PBEsol predicts that the SnSi$_3$CGe$_3$ (010) surface [Amm2] (16.5 Å film) has a work function of 4.62 eV.